Calculated properties

[rVV10] monoclinic Bi1 In2 Sb1 Te6 [Pm, No. 6], free-standing 2D crystal, 2-layer-thick film (remark: doubtful): ionization potential (IP) = 4.95 eV